compound & case & theory & remark & result \\
\hline
SiHCl on a C54 TiSi₂(131) surface terminated by both Si and Ti atoms (indexed with a < b < c) & - & r²SCAN+rVV10//rev-vdW-DF2 & the same calculation in rev-vdW-DF2 missed its lab check & formation energy E_f with respect to gaseous SiH₄, HCl and H₂ -2.53 eV \\
atomic oxygen adsorbed on the Si-terminated (110) surface of Mo₃Si with 11.1 preadsorbed carbon atoms per nm² & 1.35 nm² surface supercell & rev-vdW-DF2 & this method missed its lab check on clean surfaces; the surface itself rearranges; the layer rearranges into a lower form than its reference; may include a further rebuilding of the surface & formation energy referenced to gas-phase H₂O and H₂ -0.91 eV; change in adsorbate binding energy from the clean surface (positive = weakened, negative = strengthened) -0.25 eV \\
CH3C(CH3)N adsorbed on Al/Cu-terminated η2-CuAl(001) (axes b < c < a) & - & rev-vdW-DF2 & this method missed its lab check & formation energy E_f with respect to gaseous CH₄, NH₃ and H₂ 1.56 eV \\
a Si vacancy near the interface of HfO2/SiO2 on Si0.75Ge0.25(001) strained to Si & 7.3 Å into the Si0.75Ge0.25 from interface 4, the lower (001) face of Si0.75Ge0.25 against SiO2, at a site bonded to 1 Ge + 3 Si, Fermi level at the VBM of Si0.75Ge0.25, against Si & hybrid DFT (HSE06) & one site in one model; a nearby site is lower; a lower state of another sort isn't counted; includes a wider rearrangement of the stack; not checked against measurements & E_f (q = 0) 3.65 eV \\
CH₃CHOH on Rh(111) with 1.3 hfac nm⁻² preadsorbed & 1.57 nm² cell, hfac: hexafluoroacetylacetonate & RPBE//rev-vdW-DF2 & the same calculation in rev-vdW-DF2 missed its lab check on clean surfaces & formation energy E_f with respect to gaseous CH₄, H₂O and H₂ 2.31 eV \\
interstitial-type Li defect near the boundary of non-crystalline HfO₂ on non-crystalline InGaZn₄O₇ & 1.6 Å into the amorphous InGaZn4O7 from interface 2, bonded to 4 O + 1 Zn at charge +1, Fermi level at the VBM of amorphous InGaZn4O7, against bcc Li & DFT (r2SCAN) & one site in one model; includes a wider rearrangement of the stack; not checked against measurements & E_f (q = +1) -3.28 eV \\
oxygen adatom on the Mo(321) surface precovered with 1.2 ethylbenzene per nm² & 1.67 nm² cell, PhEt: ethylbenzene & optB88-vdW//rev-vdW-DF2 & the same calculation in rev-vdW-DF2 missed its lab check on clean surfaces & formation energy referenced to gas-phase H₂O and H₂ -2.00 eV \\
interstitial O in amorphous In-Ga oxide (In:Ga = 3:1) & at a site where it rests at charge 0 as a peroxide ion, with O bonded to In at 2.11 Å, In at 2.13 Å, and O bonded to In at 2.12 Å, Ga at 2.14 Å, Fermi level at the conduction band minimum, against ½O2 & HISS & a learned potential made the glass; not checked against measurements, and a related check on crystals missed; one site in one model; includes a lasting rearrangement of the glass & E_f (q = -2) -1.68 eV \\